First-principles data

| formula | space group | theory | remark | result |
|---|---|---|---|---|
| Mn3O24P6Sn2V | R3 | r2SCAN+U | - | magnetic polarization J 0.36 T |
| PrRb2S4Tm | P2/m | r2SCAN+rVV10 | - | ΔHf -2.14 eV/atom |
| Au6CaSn4Sr3 | R-3m | r²SCAN | - | volume-normalized absorption cross section of a small nanosphere in water (400–700 nm) 22 μm²/μm³; volume-normalized absorption cross section of a small nanosphere in water (700–1350 nm) 5.4 μm²/μm³ |
| CoCuNi4 | P4/mmm | r²SCAN | metallic, and in good metals electrons carry most of the heat | Pugh's ductility index (B/G) 2.36; P-wave velocity VP 5.97 km/s; shear sound velocity 3.11 km/s; mean sound velocity vm 3.48 km/s; θ_Debye 470 K; lower limit of lattice thermal conductivity 1.4 W/(m·K) |
| Sc2Ni3RhSi4 | P-4m2 | r²SCAN | - | perceptual lightness L* 74; redness (a*) 1; CIELAB yellow-blue coordinate b* -1; CIELAB chroma C* 2 |
| CrSiTe4 | C2/m | r2SCAN+rVV10 | - | DOS at the Fermi level 0.28 per eV per atom |
| C2CuNaO10Ra4 | I-42m | r²SCAN | - | net magnetization 0.00 μB per atom |
| manganese disulphide (MnS2) | P-3m1 | r2SCAN+rVV10 shifted to the HSE06 gap | - | computed absorption threshold measured from the band-gap energy 0.31 eV; direct absorption edge (α = 10 μm⁻¹) 1.43 eV; 589 nm absorption coefficient due to k-conserving transitions 29 per μm; ideal solar cell efficiency for a 0.5 μm thick absorber with direct absorption only 21.1 % |